{"compound": "lautite (CuAsS)", "space_group": "Pnma", "system": "phosphorus incorporated on the arsenic sublattice, 25% P doping", "method": "r²SCAN", "a [angstrom]": 11.28, "cell length b [angstrom]": 3.727, "length of lattice vector c [angstrom]": 5.366, "mean distance between the dopant and its 4 nearest neighbours [angstrom]": 2.303, "volume change per atom [%]": -2.462}